Simulation summary

We ran r²SCAN on SrPtRuO6 (space group #149) and found that its root mean square atomic displacement (O, ∥ c, 298 K) is 0.105 Å and its 298 K rms displacement ⟨u_⊥c²⟩^(1/2) of oxygen atoms is 0.095 Å.